First-principles data

rhombohedral RbZr4S8 in R-3m by r2SCAN => formation energy -1.84 eV/atom
monoclinic K2Zn2O3 in P21/c, Co interstitial by r2SCAN, against HSE06's band edges => defect's donor level, below the conduction-band bottom 0.30 eV, defect's deepest level, from the nearer band edge 1.54 eV
monoclinic Ca2Pd2Sb in C2/c by r2SCAN => formation energy -0.91 eV/atom
tetragonal La2ZnBi4 in P-4m2, (113)-oriented surface by r2SCAN+rVV10 => work function 4.08 eV